Calculated properties

CO-precovered Mo(110) (10.7 CO per nm²) with adsorbed N2 (surface cell area 1.12 nm²) was studied in r2SCAN+rVV10//rev-vdW-DF2 (remark: the same calculation in rev-vdW-DF2 missed its lab check on clean surfaces; the layer rearranges into a higher form than its reference, and a lower one may exist), where its adsorption energy (negative values indicate binding) equals -0.40 eV and its ΔE_ads relative to the clean surface (positive = weaker adsorption) equals 1.39 eV.